Computed values

[PBE0-D3(BJ)] gaseous YCp3(py), py: pyridine: molecular dipole moment = 5.79 D, E(HOMO) = -5.22 eV, calculated frontier orbital energy gap = 3.36 eV, E_ZPVE = 901.0 kJ mol⁻¹, S° at T = 298 K = 607 J/(mol K), harmonic frequency of the strongest IR band = 795 cm^-1
[B2GP-PLYP-D3(BJ)//ωB97X-D3(BJ)] gas-phase dissociative ionization e⁻ + GeH3(OiPr) → GeH3 + OiPr⁺ (rearranged) + 2 e⁻ (remark: not checked against measurements): thermochemical onset at 0 K = 9.42 eV